Simulation summary

Task: estimate the HSE06 on r²SCAN geometries result for an O atom (bonded to 2 In and 2 Zn; 3.12 Å from the defect) at interstitial H (charge +1; as a hydroxyl; nearest metals Zn at 2.4 Å, Zn at 2.5 Å, Zn at 2.5 Å, In at 2.6 Å and Zn at 2.6 Å) in indium zinc oxide (amorphous, 1 In per 2 Zn) (remark: such values missed their lab check; a learned potential made the glass).
Answer: ¹⁷O quadrupole coupling constant (C_Q) 1.62 MHz

Q: What does transition-state theory with Eckart tunneling on CCSD(T)//ωB97X-D3(BJ) give for gas-phase protolytic ligand exchange between HfCl$_{4}$ and CH$_{3}$CH(CH$_{3}$)OH forming Hf(CH$_{3}$CH(CH$_{3}$)O)Cl$_{3}$ and HCl (remark: the same calculation in ωB97M-V missed its lab check on rates; its basis overbinds saddles with such heavy atoms, so the barrier is probably too low)?
A: The log10 k at 100 °C (high-pressure limit, k in cm³ molecule⁻¹ s⁻¹) is -13.4, the log10 k at 200 °C (high-pressure limit, k in cm³ molecule⁻¹ s⁻¹) is -13.7, the log10 k at 300 °C (high-pressure limit, k in cm³ molecule⁻¹ s⁻¹) is -13.8 and the log10 k at 400 °C (high-pressure limit, k in cm³ molecule⁻¹ s⁻¹) is -13.9.

Task: estimate the DFT-r2SCAN result for grain boundary diffusion of Ca along the Σ5 (210)[001] symmetric tilt grain boundary in fcc Rh (remark: this method missed its lab check).
Answer: segregation energy from the energetically most favorable site in bulk rhodium (negative if exothermic) -1.93 eV

Task: estimate the HSE06-D3(BJ)//r²SCAN+rVV10 result for the etch step *AlCl + Cl2(g) → *AlCl-Cl + Cl (on 1 Al), where Cl is shared with Al (Cl2 splitting its Cl-Cl bond; once the site has reacted with 1 Cl2) on clean AlN(10$\bar{1}$0) (0.93 nm² surface cell).
Answer: computed thin-slab bandgap (before the etch step, surface states included) 3.67 eV, vacuum-aligned HOMO level of the starting slab -6.66 eV and vacuum-referenced lowest unoccupied eigenvalue of the slab prior to the step -2.98 eV

Task: estimate the vdW-DF2 result for CF$_{2}$/Ru(10$\bar{1}$0), clean surface (coverage 1.09 per nm², reacted: split into CF (on Ru) and F (on Ru), 1 C-F bond opened) (remark: the same calculation in r2SCAN+rVV10 missed its lab check; other products may be lower).
Answer: ΔE$_{ads}$, reactive, from the gas phase (exothermic < 0) -3.57 eV

Q: What does transition-state theory on r²SCAN+rVV10 give for the reaction Si-H + HCl → Si-Cl + H2 of one molecule with one Si-H bond in Si$_{52}$N$_{56}$H$_{16}$ supercell representing Si-rich amorphous SiN:H with 13 at% H (local environment of one 1.48 Å bond selected for an energetically low transition state: target Si linked to 1 H and 3 N, outgoing H to 1 Si) (remark: not checked against measurements; the glass is a bond-switching model; no tunnelling or back reaction)?
A: The decadic logarithm of the kinetic prefactor in s⁻¹ with the zero-point vibrational term at 900 °C is 12.9.

Task: estimate the harmonic transition-state theory on optB88-vdW//rev-vdW-DF2 result for the reaction BH3* → BH2* + H* on Mo(321) precovered with 3.0 (CH3)3CN per nm² (1.67 nm² cell) (remark: the same calculation in rev-vdW-DF2 missed its lab check on clean surfaces' barriers; the layer has a lower arrangement that the search missed; counts from the reactant's rearranged layer; the search may have missed a lower arrangement of the layer; any barrier to entering the layer is left out).
Answer: log10(s$_{r}$) at 300 °C, with s$_{r}$ the reactive sticking coefficient without blocking by the layer 0.0

Q: What does r²SCAN + one-dimensional multiphonon theory with HSE06 coupling give for As on N's site next to a vacancy of N in wurtzite GaN [P63mc] (net spin 0 μB at charge +1 and 1 μB at charge 0, in a metastable form at charge +1) (remark: such values missed their lab check badly, and real capture can be far faster)?
A: The direct non-radiative multiphonon capture cross-section for electrons at 300 K, defect initially in charge state +1 is 5.6e-15 cm².

Q: What does DFT-HSE06 give for S on P's site in zinc-blende GaP [F-43m] (in its lowest form at each charge) (remark: not checked against measurements)?
A: The one third of the trace of the isotropic elastic dipole tensor, Tr(P)/3, in the +1 charge state with the Fermi energy at the valence-band edge (positive if the defect expands the lattice) is 1.2 eV.

Q: What does transition-state theory on r²SCAN+rVV10 give for an isolated Ag adatom on siloxane-terminated α-quartz SiO$_{2}$(0001) (remark: this method missed its lab check on barriers; the search for paths was incomplete; a saddle lies slightly off the traced path; the saddle is unconfirmed; the prefactor is assumed, and may be tenfold off; only a scale, as the barrier is under 3 kT)?
A: The rate constant k$_{hop}$(25 °C) per path, easiest direction is 4.6e+11 s⁻¹, the rate constant k$_{hop}$(100 °C) per path, easiest direction is 9.7e+11 s⁻¹, the rate constant k$_{hop}$(250 °C) per path, easiest direction is 2.5e+12 s⁻¹ and the rate constant k$_{hop}$(400 °C) per path, easiest direction is 4.4e+12 s⁻¹.

Task: estimate the r²SCAN with HSE06 band edges result for a Be$_{Mg}$ center in ZnMgO$_{2}$ [No. 26] (ordered alloy, elemental reference states for all atomic chemical potentials) (remark: not checked against measurements).
Answer: energy of defect formation with the Fermi level at the gap centre 0.42 eV and preferred defect charge q with the electron chemical potential at mid-gap 0.00 e

Q: What does HSE06 on r²SCAN geometries give for an O atom (bonded to 2 In and 2 Zn; 3.73 Å from the defect) at interstitial H (charge -1; as a hydroxyl; nearest metals Zn at 2.5 Å, Zn at 2.5 Å, Zn at 2.6 Å, Zn at 2.7 Å and In at 2.9 Å) in indium zinc oxide (amorphous, 1 In per 5 Zn) (remark: such values missed their lab check; a learned potential made the glass; it may ionize in a larger cell; metals trap two of the electrons, and in HSE06 such forms are almost never as stable as charge +1; includes a lasting rearrangement of the glass)?
A: The ¹⁷O quadrupole coupling constant (C_Q) is 2.26 MHz.

Task: estimate the DLPNO-CCSD(T)/CBS//B3LYP-D4 plus ωB97M-V/SMD solvation result for the silicon nitride wet-etch step in which two HF molecules cleave the Si-N bond of the model cluster Si(OH)$_{2}$F-NHSiH$_{3}$ in water (with 3 extra water molecules treated explicitly, 1 mol L⁻¹ preassembled etchant, via an associative pathway) (remark: this method missed its lab check; ωB97M-V's Si-N barriers are far below those from measured etch rates).
Answer: Gibbs energy of activation at 25 °C taken as the largest increase from the reactants or any preceding minimum 45.6 kJ mol⁻¹ and log10 of the per-bond transition state theory rate in s⁻¹ at 25 °C with 1 M preformed etchant complex 4.8

Q: What does HSE06-D3(BJ)//r²SCAN+rVV10 with a ωB97M-V cluster correction give for the etch step (*N)3SiF + HCl(g) → (*N)2SiClF + *NH (HCl breaking the Si-N back bond) on β-Si$_{3}$N$_{4}$(10$\bar{1}$0) with a mixed termination of 4.5 NH$_{2}$ nm⁻² and 4.5 NH nm⁻² (1.32 nm² surface cell) (remark: not checked against measurements; a proton is already shared or passed in the adsorbed state)?
A: The ΔE$_{ads}$ prior to reaction (< 0 when bound) is -1.29 eV.

Task: estimate the DD-r²SCAN + one-dimensional multiphonon theory with HSE06 coupling result for a Se$_{O}$ center in bixbyite In$_{2}$O$_{3}$ (total magnetic moment 1 μB for q = +1 and 0 μB for q = 0) (remark: one charge is never the lowest (negative U); the host also self-traps holes; from an extrapolated curve; depends on where the coupling is taken; such values missed their lab check badly, and real capture can be far faster).
Answer: direct multiphonon hole capture cross-section at 300 K, charge state 0 1.2e-18 cm²

Q: What does DFT-r2SCAN give for BN [P63mc] (wurtzite structure, in tension along [10-10], other stresses relaxed)?
A: The lateral strain in the [$\bar{1}$2$\bar{1}$0] direction at 11.2% elongation is -1.0 %, the lateral strain in the [$\bar{1}$2$\bar{1}$0] direction at 11.9% elongation is -1.0 % and the lateral strain in the [$\bar{1}$2$\bar{1}$0] direction at 12.5% elongation is -1.1 %.

Q: What does DFT-r2SCAN give for the V_O–Ar complex in IrO$_{2}$ [No. 136] (Ar coordinated by 3 Ir and 6 O) (remark: rough, from a coarse k-mesh)?
A: The relaxation volume ΔV$_{rel}$ is 11.7 Å³.

Q: What does PBEsol on HSE06 geometries give for the Al$_{Hf}$-N$_{O}$ complex in HfO$_{2}$ [No. 29] (charge -1, spin 1/2, on the O site with 3 Hf at a mean 2.10 Å, about C1 symmetry, nucleus: O with 3 Hf at 2.02 to 2.10 Å, 2.9 Å from the atom with the most spin) (remark: the electron may be partly the host's own; the sign means little, as η is near 1)?
A: The quadrupolar coupling constant χ of oxygen-17 is -1.02 MHz.

Task: estimate the r²SCAN ΔSCF on r²SCAN+rVV10 geometries result for a C atom (in C12H10Co2O6; bonded to O and Co; one of 5 alike) of reacted dicobalt hexacarbonyl tert-butylacetylene (rearranged) on clean m-ZrO$_{2}$($\bar{1}$11) (0.75 nm⁻² coverage) (remark: not checked against measurements; other products may be lower; less sure, as electrons probably drifted into a level that the hole pulls down).
Answer: core-level C 1s binding-energy shift (relative to C bonded to O and Co in gaseous CCTBA, a mean over 6 such atoms) -0.29 eV and final-state (screening) part of the C 1s shift (relative to C bonded to O and Co in gaseous CCTBA, a mean over 6 such atoms) -1.02 eV

Task: estimate the LAK on r²SCAN geometries result for the metal atom (of those within 4 Å) whose 1s level changes most at an O vacancy (charge +2) in amorphous InGaZnO4 (cooled at 3 K/ps) (remark: such values missed their lab check; a learned potential made the glass; some sites aren't minima in HSE06; most sites include a lasting rearrangement of the glass).
Answer: mean absolute ⁷¹Ga quadrupolar coupling constant C_Q over 11 sites where that atom is Ga 39.2 MHz, lower end of the range of unsigned ⁷¹Ga quadrupole couplings C_Q at 11 such gallium sites 10.5 MHz, upper end of the range of unsigned ⁷¹Ga quadrupole couplings C_Q at 11 such gallium sites 65.8 MHz, ⁷¹Ga NMR C_Q magnitude spread (1σ, 11 sites where that atom is Ga) 20.1 MHz, mean absolute value of the quadrupole coupling C_Q of ⁷¹Ga at the 4 sites bonded to 3 O atoms 62.9 MHz and mean absolute value of the quadrupole coupling C_Q of ⁷¹Ga at the 5 sites bonded to 4 O atoms 24.7 MHz

Task: estimate the DFT-r2SCAN result for an O atom (bonded to 2 In and 2 Ga; 3.05 Å from the defect) at an O vacancy with one H 2.9 Å away (charge -1; as H on metal; the missing O was bonded to 2 In and 2 Ga; the metals nearest to the vacant site are Zn at 0.9 Å, In at 2.2 Å, In at 2.4 Å, Ga at 2.6 Å and Zn at 3.4 Å) in amorphous indium gallium zinc oxide with an atomic ratio of In:Ga:Zn = 2:3:1 (remark: not checked against measurements; a learned potential made the glass; metals trap two of the electrons, and in HSE06 such forms are almost never as stable as charge +1; without the cell's charged background, about 0.2 eV higher per unit of positive charge; with the core hole its sign may differ).
Answer: O 1s XPS binding energy shift (initial-state approximation) referenced to the mean of all O sites in the defect-free film 0.02 eV and ΔE$_{B}$(O 1s, initial state) with respect to the same site in the defect-free cell -0.09 eV

Task: estimate the DFT-r2SCAN result for a Ga atom (bonded to 5 O; 3.92 Å from the defect) (the lower in coupling of 2 such) at an O vacancy holding one H (charge +1; as H on metal; the missing O was bonded to 3 In and 1 Ga; nearest metals Ga at 1.9 Å, In at 2.1 Å, In at 2.3 Å, In at 2.7 Å and In at 3.6 Å) in amorphous In-Ga oxide (In:Ga = 1:2) (remark: such values missed their lab check; a learned potential made the glass; the sign means little, as η is near 1).
Answer: ⁷¹Ga quadrupolar coupling constant C_Q -22.2 MHz and quadrupolar asymmetry parameter η$_{Q}$ 0.99

Q: What does ωB97M-V//ωB97X-D3(BJ) give for the gas-phase dissociation Mo(vtms)(CO)4 → Mo(CO)4 + SiMe3(vinyl) (vtms: vinyltrimethylsilane) (remark: not checked against measurements; a structure keeps a stray imaginary mode)?
A: The bond strength (BDE, 0 K) is 1.56 eV.

Task: estimate the r²SCAN+rVV10 result for the reaction BH2* + H* → BH* + H2(g) (elimination from an adsorbed fragment; the group's H leaves with the other site's H) at two neighbouring atoms of a step's edge (Si-BH2 and Si-H) on otherwise H-covered Si(001)-2×1 with unrebonded SB steps (4.73 nm² cell) (remark: not checked against measurements).
Answer: ΔE$_{r}$ at the best site identified, products at infinite separation 1.50 eV